Compound	Symmetry	Method	ΔH$_f$ [eV atom⁻¹]
Cd$_2$CoVO$_5$	Cc	r²SCAN	-1.6
NaSrIn8	P4/mmm	r²SCAN	-0.3